First-principles data

orthorhombic Ni₄Sc₃Ge₄ (Immm, orthorhombic) by DFT-r2SCAN => bulk modulus B0 140 GPa
tetragonal BeSO₄ (I4̄, tetragonal) by r2SCAN+rVV10 => bulk modulus B0 39 GPa
NiMnAl2O6 (R3) by r2SCAN+U => bulk modulus B0 235 GPa
orthorhombic AgCs₃Ge₄ (Pmmn, orthorhombic) by r2SCAN+rVV10 => bulk modulus B0 20 GPa
post-aragonite BaCO₃ by r2SCAN+rVV10 => bulk modulus B0 74 GPa; vs experimental value: BaCO3 (witherite, Pnma): bulk modulus 50 GPa (diamond-anvil direct volume measurement)
orthorhombic Al₄NiSc (Cmcm, orthorhombic) by DFT-r2SCAN => bulk modulus B0 107 GPa
HfCuGe2 (P4/nmm) by DFT-r2SCAN => bulk modulus B0 131 GPa
Fe2MnGa (P4/mmm), no spin by DFT-r2SCAN => bulk modulus B0 254 GPa